bixbyite In2O3 (Ia-3), Zr on In's site next to interstitial F, charge +1, spin 1/2, on the In site with 6 O at a mean 2.19 Å, about C1 symmetry, nucleus: In with 6 O at 2.11 to 2.24 Å, 4.62 Å from the atom with the most spin by DD-PBE0 on HSE06 geometries (remark: a lower, rearranged state exists) → e²Qq/h of ¹¹⁵In 106 MHz, Voronoi spin population of the atom 0.000 electrons
IGZO (InGaZnO4) (P2/m, monoclinic), lithium-for-zinc substitution adjacent to fluorine at an interstitial site, Ga and Zn ordered in rows, charge -1, spin 1/2, about C1 symmetry, nucleus: Ga with 1 F at 1.87 Å and 5 O at 1.90 to 2.14 Å, 2.14 Å from the atom with the most spin by PBEsol on HSE06 geometries → ⁶⁹Ga nuclear quadrupole coupling eQV_zz/h -23.5 MHz, Voronoi spin population of the atom -0.002 electrons
monoclinic gallium oxide, gadolinium-for-gallium substitution, octahedral Ga site, neutral charge state, directionally averaged by HSE06 (partly with r2SCAN force constants) + T-matrix and Boltzmann transport (remark: the same calculation in r2SCAN missed its lab check) → critical defect concentration for a 10% drop in κL at 300 K 2.3e+19 cm^-3, critical defect concentration for a 50% drop in κL at 300 K 5.8e+20 cm^-3
short-circuited RuAl(110)/Hf0.5Zr0.5O2(001)/RuAl(110) capacitor with a ferroelectric Pca2_1 film, 8 cation planes thick, ordered alloy, CsCl-type RuAl strained to fit the film, abrupt single-domain model, polarization counted from cubic fluorite, with 1 O added for each outermost cation at its top interface by TASK on r2SCAN+rVV10 geometries (remark: not checked against measurements; an electrode reconstructed; such voltages were far off in lab checks, mostly with the wrong sign) → built-in potential at zero displacement field (top minus bottom electron barrier) -0.07 V
a-In–Ga–Zn–O with cation ratio In:Ga:Zn = 1:1:2, O atom (bonded to 1 In and 3 Zn; 3.83 Å from the defect) at interstitial H (charge -1; as a hydroxyl; nearest metals Zn at 2.4 Å, Zn at 2.5 Å, Zn at 2.5 Å, Ga at 2.5 Å and Zn at 2.9 Å) by LAK on r2SCAN geometries (remark: such values missed their lab check; a learned potential made the glass; it may ionize in a larger cell; metals trap two of the electrons, and in HSE06 such forms are almost never as stable as charge +1) → NQCC C_Q for ¹⁷O 2.20 MHz
Σ9 (114) twin boundary in B20 CoSi by RPBE (remark: not checked against measurements) → W_sep 2.73 J m⁻²
zircon-type ZrSiO4, aluminum-for-silicon substitution adjacent to hydrogen at an interstitial site, charge -1, spin 1/2, about C1 symmetry, nucleus: O with 1 Si at 1.61 Å and 2 Zr at 2.21 to 2.22 Å, 2.22 Å from the atom with the most spin by r2SCAN on HSE06 geometries (remark: this charge is never the stable one; the sign means little, as η is near 1) → ¹⁷O quadrupolar coupling constant CQ -2.46 MHz
SiH2Cl2 on AlN(10-10) capped by one F per surface Al and one H per surface N, non-dissociative adsorption, θ = 1.08 nm⁻² by r2SCAN+rVV10 (remark: at best metastable, as a reacted form is lower in r2SCAN+rVV10) → surface preparation energy (distortion to the adsorption geometry) 0.01 eV, molecular deformation energy on adsorption 0.01 eV, adsorbate-surface interaction energy relative to the deformed fragments -0.52 eV, dispersion component of the adsorption energy from the nonlocal correlation functional -0.27 eV, change in zero-point energy upon adsorption 0.02 eV, ω_max of the adsorbate (harmonic) 2306 cm-1
H2O2* → OOH* + H* step on iridium(111) carrying 2.5 preadsorbed N,N'-dimethylacetamidinate (Me-amd) ligands per nm², 1.61 nm² cell, Me-amd: N,N'-dimethylacetamidinate by r2SCAN+rVV10//rev-vdW-DF2 (remark: the same calculation in rev-vdW-DF2 missed its lab check on clean surfaces' barriers; an adsorbed state may be short-lived) → reverse barrier height, Eb,rev, from products at infinite separation on the surface 0.65 eV
baddeleyite-type hafnium oxide, barium-for-hafnium substitution adjacent to hydrogen at an interstitial site, charge -3, on the O site with 3 Hf at 2.04 to 2.14 Å, atom: O with 2 Hf at 1.96 to 2.05 Å, 2 O at 2.37 to 2.51 Å and 1 Ba at 2.45 Å, part of the defect by PBEsol ΔSCF on r2SCAN geometries (remark: such values missed their lab check) → O 1s BE shift referenced to the mean over O sites in the pristine host -1.70 eV
one extra Co atom in a BPSG network with three B and two P to every 14 Si, defect charge +2, EF at mid-gap, mean over cells (lowest-energy site in each) by r2SCAN meta-GGA (remark: not checked against measurements; the glass is a bond-switching model) → solution energy with bulk cobalt as the reference state 2.83 eV, solution energy (atomic Co reference) -1.79 eV
antiparallel bilayer of H-WTe2 on PtS2 midway between AbC AcA and AbC BaB stacking, stacking listed bottom to top, anions in uppercase, layers strained to a common in-plane lattice constant by rev-vdW-DF2 (remark: not checked against measurements) → ΔV (top vacuum − bottom vacuum) 357.3 mV
an extra Pt atom in hydrogenated amorphous silicon nitride (SiN:H) with 20% H, mean over cells' lowest sites by DD-PBE0 on r2SCAN geometries (remark: not checked against measurements; the glass is a bond-switching model; charge or spin leaves the guest in some cells; this method may prefer other sites; the guest binds to a flaw of the glass in some cells) → (4+/2+) thermodynamic transition level above the valence band edge 0.62 eV
the transition state of the gas-phase ligand exchange SiHCl(CH3)2 + SiH4 → SiH2ClCH3 + SiH3CH3, singlet path by ωB97X-D3(BJ) → interatomic distance R(Si-C) of the cleaving bond 2.11 Å, MBO(Si–C) for the breaking bond 0.59, interatomic distance R(Si-H) of the cleaving bond 1.76 Å, MBO(Si–H) for the breaking bond 0.38, r(Si–H) for the bond being formed 1.63 Å, Mayer bond order (MBO) of the Si–H bond being formed 0.52
Cu (Fm-3m), randomly placed Hf atoms on Cu sites, 2.9 per 100 lattice sites by r2SCAN on PBEsol geometries → g(EF), electronic density of states per atom at the Fermi level 0.31 states/(eV atom)
reaction LaCl3(CO)(g) + e⁻ → LaCl2(CO)(g) + Cl⁻(g) by CCSD(T)//ωB97X-D3(BJ) (remark: not checked against measurements) → thermochemical threshold at 0 K 1.50 eV
pristine Ru(0001), C atom (bonded to H, 2 C and Ru, and to Ru of the surface) of intact adsorbed RuCp2, surface concentration Γ = 0.99 nm⁻² by r2SCAN ΔSCF on r2SCAN+rVV10 geometries (remark: its lab check passed, but had no case like this; partly dissociated, with a bond stretched by over 18%) → C 1s core-level binding energy relative to EF (calibrated against one experimental peak) 284.26 eV
niobium nitride (NbN) (P-6m2, hexagonal), manganese diffusing by the vacancy mechanism, substitutional on the N site, paired with V_N by r2SCAN meta-GGA → Q_Bader(Mn), lowest-energy state -0.87 e, magnetic moment of the manganese atom in the minimum-energy configuration 0 Bohr magnetons, defect relaxation volume in the ground state 9.1 Å3, minimum Mn-N distance in the ground state 2.11 Å, minimum Mn-Nb distance in the ground state 2.20 Å
near-interface O vacancy with incorporated F in the HfSiO4/Si(001) stack, in amorphous HfSiO4, 0.4 Å from interface 1, where the upper (001) face of Si meets HfSiO4 by r2SCAN meta-GGA (remark: one site in one model; not checked against measurements) → F binding energy with respect to the isolated atom, Fermi energy at the valence-band edge of Si (positive if binding is favourable) 5.80 eV, E_bind (isolated F atom reference, EF = EV + Eg/2 of Si, > 0 if bound) 5.42 eV, F binding energy with respect to the isolated atom, Fermi energy at the conduction-band edge of Si (positive if binding is favourable) 5.04 eV
wurtzite gallium nitride, cadmium-for-gallium substitution adjacent to a fluorine-for-nitrogen substitution, charge +1, atom: N with 3 Ga at 1.89 to 1.92 Å and 1 Cd at 2.13 Å, 2.1 Å from the defect by r2SCAN ΔSCF (remark: such values missed their lab check) → N 1s core-level binding energy shift from the defect-free crystal -0.20 eV, initial-state contribution to the N 1s core-level shift relative to the perfect crystal -0.15 eV, final-state term of the N 1s CLS (referenced to the defect-free bulk) -0.05 eV
non-crystalline In-Ga oxide of metal composition In:Ga = 1:2, O atom (bonded to 1 In and 2 Ga; 3.50 Å from the defect) at interstitial H (charge +1; as a hydroxyl; nearest metals Ga at 2.5 Å, In at 2.9 Å, In at 2.9 Å, Ga at 3.0 Å and Ga at 3.2 Å) by r2SCAN meta-GGA (remark: such values missed their lab check; a learned potential made the glass; the structure isn't a minimum in HSE06) → NQCC C_Q for ¹⁷O 4.85 MHz, ηQ 0.74
Rh(CH3)(PF3)2* → Rh(PF3)2* + CH3* on Rh(100) by rev-vdW-DF2 (remark: this method puts whole depositions too far uphill; a bond is so stretched that an adsorbate may be little more than its pieces; a ligand is bound by another atom than usual) → reaction energy at infinite separation of the adsorbed species -0.08 eV
C on O's site near the interface of amorphous SiO2 on amorphous InGaZnO4, 1.7 Å into the amorphous InGaZnO4 from interface 1 by HISS (remark: one site in one model; one charge is only metastable; includes a wider rearrangement of the stack; an unsure charge correction; the same calculation in HSE06 missed its lab check) → thermodynamic transition level ε(+4/+3) relative to the valence band maximum of amorphous InGaZnO4 4.71 eV
BAs (F-43m) with 6.25% of the As atoms replaced by O (2.3×10²¹ cm⁻³), periodic doping, neutral dopants in a C2v configuration, cell held at the pristine r2SCAN size and shape, no spin-orbit interaction by r2SCAN meta-GGA (remark: not checked against measurements; the valence band edge is ill-defined) → computed centroid of the lowest majority-spin in-gap impurity band above the VBM 0.08 eV, computed EIB,bottom − EV for the lowest majority-spin impurity band in the gap -0.12 eV, computed maximum energy of the lowest majority-spin defect band in the gap above the valence band edge 0.22 eV, electron filling of the lowest-lying majority-spin impurity band within the bandgap 100 %, O character of the lowest majority spin in-gap impurity band 6 %, O neighbor projection of the lowest majority-spin in-gap impurity band 45 %
zirconium disilicide (ZrSi2) (Cmcm, orthorhombic), zirconium self-interstitial by r2SCAN meta-GGA (remark: not checked against measurements; a lower path may exist; the path runs obliquely to this direction) → saddle-point volume minus initial-state volume for a jump along c -7.6 Å3, Vineyard attempt frequency along c 70 THz, unstable-mode frequency (magnitude) at the saddle point for diffusion along [001] 2.6 THz
pristine W(110), C atom (bonded to O and Ru, and to 2 W of the surface) of intact adsorbed RuCpEt(CO)2, surface concentration Γ = 0.88 nm⁻² by r2SCAN ΔSCF on r2SCAN+rVV10 geometries (remark: not checked against measurements) → core-level C 1s binding-energy shift (relative to C bonded to O and Ru in gaseous RuCpEt(CO)2, after adding the adsorbate-free surface's work function) -3.10 eV, initial-state part of the C 1s shift (relative to C bonded to O and Ru in gaseous RuCpEt(CO)2, after adding the adsorbate-free surface's work function) 0.30 eV, final-state (screening) part of the C 1s shift (relative to C bonded to O and Ru in gaseous RuCpEt(CO)2, after adding the adsorbate-free surface's work function) -3.40 eV
hexagonal lanthanum oxide (P-3m1, trigonal), chromium-for-lanthanum substitution, total spin moment of 2 μB in the +1 charge state and 3 μB in the 0 charge state by HISS (remark: the host also self-traps holes; such values missed their lab check) → PL FWHM (0 K, hole capture, initial charge 0) 0.62 eV
zinc-blende ZnSe (F-43m), Pd on Zn's site by r2SCAN meta-GGA (remark: this charge state isn't settled) → Q_Bader(Pd), q = +1 0.36 e
non-crystalline Ga-Zn oxide of metal composition Ga:Zn = 1:5, Zn atom (bonded to 4 O; 3.04 Å from the defect) at an O vacancy holding two H (charge +2; as one H on metal and a hydroxyl; the missing O was bonded to 4 Zn; nearest metals Zn at 1.9 Å, Zn at 1.9 Å, Zn at 2.3 Å, Zn at 2.9 Å and Zn at 3.1 Å) by r2SCAN meta-GGA (remark: such values missed their lab check; a learned potential made the glass) → ⁶⁷Zn quadrupole coupling constant (C_Q) 19.7 MHz, ηQ 0.86
(0001) GaN capped with Al2SiO5, N atom (bonded to 1 Ge at 1.90 Å and 3 Ga at 1.98 to 2.00 Å; bonded to the added Ge; 1.5 Å into the GaN from the interface at the Ga face (0001) of GaN) at a Ga dangling bond (backed by three N) with Ge in place of the Ga (charge +1; spin moment 1 μB; 0.9 Å into the GaN from the interface at the Ga face (0001) of GaN) in a stack by HSE06 ΔSCF (remark: atoms' shifts narrowly missed their lab check; one small model of the interface; the mean of any spin-split line) → N 1s BE shift (reference: mean line position inside defect-free GaN) 0.92 eV
bare Cu2O(111), F atom (bonded to C; one of 6 alike) of intact adsorbed hexafluoroacetylacetone (enol), coverage 0.81 per nm² by r2SCAN ΔSCF on r2SCAN+rVV10 geometries (remark: not checked against measurements; another termination may be more stable; the surface is metastable, as it has a lower form; includes a rearrangement of the slab; at best metastable, as a reacted form is lower) → initial-state part of the F 1s shift (relative to F bonded to C in gaseous Hhfac, a mean over 6 such atoms) -0.24 eV
a-In–Ga–Zn–O with cation ratio In:Ga:Zn = 1:2:1, O atom (bonded to 2 In, 1 Ga and 1 Zn; 3.08 Å from the defect) at an O vacancy holding two H (charge +2; as one H on metal and a hydroxyl; the missing O was bonded to 2 Ga and 1 Zn; nearest metals Ga at 1.7 Å, Zn at 2.1 Å, Ga at 2.9 Å, Ga at 3.1 Å and Zn at 3.3 Å) by r2SCAN meta-GGA (remark: not checked against measurements; a learned potential made the glass; includes a lasting rearrangement of the glass; without the cell's charged background, about 0.2 eV higher per unit of positive charge; with the core hole its sign may differ) → initial-state O 1s core-level shift (CLS) from the mean O binding energy in the defect-free film 0.31 eV, O 1s binding energy shift in the initial-state approximation, relative to the same atom without the defect 0.38 eV